Calculated properties

r2SCAN run on coincidence interface of Cu(001) with TiN(001), surface cell ratio 13:9, misorientation 33.7°, ε1 = 1.5% and ε2 = 1.5% in TiN (remark: not checked against measurements; an idealized interface) finished: work of separation for cleavage within the Cu, with its interfacial layer left attached = 2.85 J/m²
r²SCAN+rVV10 run on chlorinated m-HfO₂(1̄11) (2.3 terminal Cl/nm², 6.9 bridging Cl/nm²), reaction Cl* + BuSH → SBu* + HCl (BuSH = butanethiol), slab cell with a surface area of 1.31 nm² (remark: not checked against measurements; includes the strain of a crowded layer) finished: ΔE_rxn (separated reactants → adsorbed products) = 0.14 eV, ΔE, separated reactants → separated products = 0.51 eV, product desorption energy = 0.37 eV
ωB97M-V/SMD//B3LYP-D4 run on rupture of the Ge–H bond in Ge(GeH₃)₃-H (a cluster representing germanium) on reaction with OH⁻ in aqueous medium, adduct-free direct pathway, 1 M etchant, 3 added explicit waters (remark: this method missed its lab check; rough, as its top isn't a saddle; ωB97M-V's barriers for Ge and SiGe are far above those from measured etch rates) finished: maximum Gibbs energy rise from the reactants or any minimum to a later transition state at 25 °C = 128.1 kJ mol⁻¹, log10 of the Eyring rate constant per bond (s⁻¹) at 25 °C and 1 M etchant = -9.6, log10 k_Eyring (second order, per bond, k in L mol⁻¹ s⁻¹, dilute limit, 25 °C) = -9.6
r²SCAN-D4/SMD//B3LYP-D4 with no outer waters run on reaction of aqueous Zr(HPO₄)(OH)₂(H₂O)₃ with H₃PO₄ to form Zr(HPO₄)(H₂PO₄)(OH)(H₂O)₄, ligand, in any protonation state: phosphate (remark: not checked against measurements, and ωB97M-V/SMD's mean absolute error on binding constants is 8.1 log units) finished: log10 equilibrium constant (25 °C) = 7.9
r2SCAN run on ZrO₂:Yb (Pca2₁, 6.25% cation-site substitution, 1.56% of O sites vacant for charge balance), zero stress, one Zr₃₀Yb₂O₆₃ SQS supercell, coherent switching path through the t-phase (remark: the same calculation in r2SCAN+rVV10 missed its lab check; real films switch at far lower fields) finished: ideal coercive field from the steepest point of the switching energy profile, forward = 7.6 MV/cm, backward-switching intrinsic Ec, from the steepest gradient of the energy–polarization path = 6.3 MV/cm
DD-PBE0 on HSE06 geometries run on 4H-SiC in #186, W-for-Si substitution, 4H, Si(k) site, q = +1, S = 1/2, approx. Cs symmetry finished: spin population summed over all C atoms = 0.15 electrons, spin population summed over all Si atoms = 0.17 electrons, spin population summed over all W atoms = 0.68 electrons
r2SCAN run on an O vacancy with added H near the interface of amorphous SiO2 on amorphous InGaZnO4 (model 2), 0.5 Å into the amorphous InGaZnO4 from interface 2 (remark: one site in one model; the defect moves or rebonds away from this site; a lower structure may be missing; the passivant doesn't stay bonded at the defect; includes a wider rearrangement of the stack; not checked against measurements) finished: binding energy relative to interstitial H 5.0 Å into amorphous SiO₂, bound positive, Fermi level at the amorphous InGaZnO₄ valence band edge = -0.11 eV
r²SCAN+rVV10 run on Ru 3-mer on clean Si(100) reconstructed p(2×2) with buckled dimers, minimum-energy geometry found, adsorbate–surface reaction allowed (remark: this method missed its lab check; an atom lies within the surface; it reacts with the surface, and a lower structure may well be missing) finished: per-atom dissociation energy of the supported cluster into isolated adatoms = 1.46 eV, per-atom energy with the bulk metal as zero = 0.25 eV, cluster binding energy per atom with respect to atoms in vacuum (> 0 if bound) = 6.42 eV
LAK on r²SCAN geometries run on reduced-density amorphous InGaZnO₄ (ρ = 5.24 g cm⁻³), O atom (bonded to 2 Ga and 1 Zn at 1.80 to 2.14 Å), defect-free quenched configuration #6 (remark: such values missed their lab check; a learned potential made the glass) finished: ¹⁷O quadrupole coupling constant (C_Q) = -3.64 MHz
r²SCAN+rVV10//rev-vdW-DF2 run on elementary step AlH₂* + NiCl₂* → AlH₂Cl* + NiCl* on Al/Ni-terminated NiAl(110) (remark: the same calculation in rev-vdW-DF2 missed its lab check; the saddle is only one stage's, and another may be higher; DFT didn't follow the whole path) finished: activation energy relative to the separately adsorbed reactants = 0.16 eV
r2SCAN run on amorphous 1:3:6 indium-gallium-zinc oxide, 18 O atoms (those within 4 Å of the defect) at an O vacancy holding one H (charge -1; as H on metal; the missing O was bonded to 1 Ga and 2 Zn; nearest metals Ga at 1.5 Å, Zn at 1.7 Å, Zn at 1.8 Å, Zn at 2.7 Å and Ga at 3.3 Å) (remark: not checked against measurements; a learned potential made the glass; metals trap two of the electrons, and in HSE06 such forms are almost never as stable as charge +1; without the cell's charged background, about 0.2 eV higher per unit of positive charge) finished: mean O 1s binding energy shift in the initial-state approximation, relative to the same atoms without the defect = -0.17 eV
transition-state theory on ωB97M-V//r²SCAN+rVV10 run on a-Si₃N₄ surface bearing 4.3 NH₂ groups and 4.3 NH groups per nm², reaction Hf(NEtMe)4 → HfC12H32N4* (in which the surface's N-Si bond parts; Hf(NEtMe)4 = tetrakis(ethylmethylamido)hafnium), in-plane cell area 2.33 nm², pressure of the gas 10 Pa (remark: r2SCAN+rVV10 missed its lab check on sticking probabilities; its edge-sharing tetrahedra may be unusually reactive; one patch of a glass that a learned potential made; other bonds change too; the slab has a lower form; with estimated vibrations) finished: log10 of the net rate per site in s⁻¹ at 150 °C, ignoring competing reactions = -6.0, log10 of the net rate per site in s⁻¹ at 250 °C, ignoring competing reactions = -5.8, log10 of the net rate per site in s⁻¹ at 350 °C, ignoring competing reactions = -5.7, log10 of the net rate per site in s⁻¹ at 450 °C, ignoring competing reactions = -5.5
harmonic transition-state theory on r²SCAN+rVV10//rev-vdW-DF2 run on the reaction NH2* + O* → NH* + OH* on Co(0001) (remark: the same calculation in rev-vdW-DF2 missed its lab check on barriers) finished: log₁₀(k1/s⁻¹), forward step, per site with θ = 1 for each adsorbed reactant, T = 200 °C = 7.0, log₁₀(k1/s⁻¹), forward step, per site with θ = 1 for each adsorbed reactant, T = 300 °C = 8.0, log₁₀(k1/s⁻¹), forward step, per site with θ = 1 for each adsorbed reactant, T = 400 °C = 8.8, log10 of the reverse rate constant in s⁻¹ at 300 °C, per site at unit coverages = 6.2
rev-vdW-DF2//r²SCAN+rVV10 run on α-cristobalite SiO2(101) with 4.9 single silanols per nm², etch step (*O)3Si(CF3) + HF(g) → (*O)2SiF(CF3) + *OH (HF breaking the Si-O back bond), 1.63 nm² cell (remark: r2SCAN+rVV10 missed its lab check on barriers) finished: activation energy from the adsorbed state = 1.36 eV, ΔE‡ measured from the separated reactants = 0.90 eV, ΔE‡_rev = 1.23 eV
HSE06 run on CaNiGe2 in Cmcm, r2SCAN structure, axes c < a < b finished: ρλ along the a axis at constant λ = 14.3 ×10⁻¹⁶ Ω m², ρ₀λ product along b (constant mean free path approximation) = 18.4 ×10⁻¹⁶ Ω m², product of bulk resistivity and electron mean free path for current along c, with constant mean free path = 10.9 ×10⁻¹⁶ Ω m², resistivity scaling figure of merit ρλ (constant-λ approximation, from orientation-averaged σ) = 13.9 ×10⁻¹⁶ Ω m²
r²SCAN ΔSCF on r²SCAN+rVV10 geometries run on pristine (001) facet of C54-type TiSi₂, surface Si atom (bonded to 3 Si and 4 Ti, and to O of the adsorbate; level with the adsorbate-free surface's top heavy atom) beside intact adsorbed CF3COOH, adsorbed at a surface density of 0.64 × 10¹⁴ per cm² (remark: its lab check passed, but had no case like this; the thin slab distorts; the surface is metastable, as it has a lower form) finished: Si 2p3/2 BE (vs. EF, one-point calibration to experiment) = 99.83 eV, Si 2p3/2 CLS relative to the substrate component = 0.85 eV, Si 2p3/2 XPS shift due to initial-state effects, measured from the substrate's own peak = 0.83 eV, Si 2p3/2 core-level shift from the substrate line (final-state part only) = 0.02 eV
B2GP-PLYP-D3(BJ)//ωB97X-D3(BJ) run on gas-phase dissociative electron attachment e⁻ + nHexNH2 → CH3CH2CH2CH2CH2CH2NH⁻ + H, parent molecule: hexylamine (remark: not checked against measurements) finished: minimum energy thermochemically required for the reaction at 0 K = 3.50 eV
ωB97M-V//ωB97X-D3(BJ) run on gas-phase ion-pair formation e⁻ + 1-C4F8 → CF3CF2CFCF⁺ (rearranged) + F⁻ + e⁻, parent molecule: octafluoro-1-butene (remark: not checked against measurements) finished: minimum energy thermochemically required for the reaction at 0 K = 9.56 eV
r²SCAN+rVV10 run on YF3(010), reaction YCl2* + F* + HCl(g) → YCl3* + HF(g) at a top Y atom (originally bonded to 8 F), 1.66 nm² cell (remark: not checked against measurements) finished: reaction energy of the ligand uptake step = 0.15 eV
HSE06 run on an O vacancy near the interface of orthorhombic Hf0.5Zr0.5O2(100) on amorphous SiO2, 5.7 Å into the orthorhombic Hf0.5Zr0.5O2 from interface 2, at a site bonded to 2 Hf + 1 Zr (remark: one site in one model; a metastable level; this method missed its lab check) finished: thermodynamic transition level ε(-1/-2) relative to the valence band maximum of amorphous SiO₂ = 5.31 eV, depth of the (-1/-2) defect level below the conduction band edge of amorphous SiO₂ = 2.17 eV
PBE0-D3(BJ)//ωB97X-D3(BJ) run on gas-phase reaction e + Nb(SH)₂ → SH⁺ + Nb(SH) + 2e (remark: not checked against measurements) finished: minimum energy thermochemically required for the reaction at 0 K = 13.99 eV
rev-vdW-DF2 run on the reaction MoF6* → MoF5* + F* on Si-terminated tetragonal MoSi2(112) (remark: this method puts whole depositions too far uphill) finished: reaction energy at infinite separation of the adsorbed species = -1.19 eV
RPBE//rev-vdW-DF2 run on MoCl adsorbed on Mo(110) precovered with 6.2 I per nm², 1.12 nm² cell (remark: the same calculation in rev-vdW-DF2 missed its lab check on clean surfaces) finished: E_form (ref. Mo(s), HCl(g), H₂(g)) = 0.33 eV, change in adsorption energy relative to the clean surface (positive = weaker binding) = 0.78 eV
rev-vdW-DF2//r²SCAN+rVV10 run on Ru(0001) (clean surface), reaction Si(OH)(OtBu)3 → Si(OtBu)3* + OH* (Si(OH)(OtBu)3 = tris(tert-butoxy)(hydroxy)silane), slab cell with a surface area of 1.01 nm² (remark: not checked against measurements) finished: ΔE_rxn (separated reactants → adsorbed products, surface annealed) = -1.57 eV